{"formula": "TaFe2Ir", "sg": "P4/mmm", "xc": "r²SCAN", "minimum Fe–Ir interatomic distance [Å]": 2.66, "minimum Ta–Fe interatomic distance [Å]": 2.66}
{"formula": "monoclinic Bi1 K3 Np2 Se6", "sg": "C2/m, #12", "xc": "r2SCAN+rVV10", "minimum Np–Se interatomic distance [Å]": 2.95, "minimum Bi–Se interatomic distance [Å]": 2.96, "minimum K–Se interatomic distance [Å]": 3.28}
{"formula": "orthorhombic Co2 Fe1 Mn1", "sg": "Imm2, #44", "xc": "r²SCAN", "closest Co–Co contact distance [Å]": 2.43, "minimum Fe–Co interatomic distance [Å]": 2.45, "minimum Mn–Co interatomic distance [Å]": 2.47}
{"formula": "orthorhombic O13 Pb4 Ta2 Ti2", "sg": "Imm2, #44", "xc": "r²SCAN", "minimum Ti–O interatomic distance [Å]": 1.89, "minimum Ta–O interatomic distance [Å]": 1.97, "minimum Pb–O interatomic distance [Å]": 2.27}